Calculated properties

Compound; Symmetry; Functional; Result
CaYRhGe2; C2/m, monoclinic; r2SCAN meta-GGA; "nearest-neighbour Rh–Ge distance 2.47 Å; nearest-neighbour Y–Ge distance 2.94 Å; nearest-neighbour Ca–Ge distance 2.97 Å"
C6H8KNO4; C2/c, monoclinic; r²SCAN+rVV10; "nearest-neighbour C–H distance 1.08 Å; nearest-neighbour C–O distance 1.23 Å; nearest-neighbour O–N distance 1.27 Å; NN C–C separation 1.33 Å; nearest-neighbour C–N distance 1.36 Å; nearest-neighbour K–O distance 2.69 Å"